DFT results

At the HISS level, interstitial oxygen near the interface of SiO₂ on Si₃N₄ (1.9 Å from interface 1 in a-SiO₂, bonded to 2 Si for q = +2 and to 2 Si for q = -2) (remark: one site in one model; includes a wider rearrangement of the stack; the defect moves or rebonds away from this site; the same calculation in HSE06 missed its lab check) shows a (0/-2) charge transition level above the a-Si₃N₄ VBM of 2.94 eV.